{"formula": "tetragonal Pb2Fe2OS2F2", "sg": "I4/mmm", "xc": "HSE06", "average volume per atom [A^3/atom]": 16.8}
{"formula": "BSbO4", "sg": "F-43m", "xc": "r2SCAN", "remark": "doubtful: two programs disagree under PBEsol", "average volume per atom [A^3/atom]": 18.1}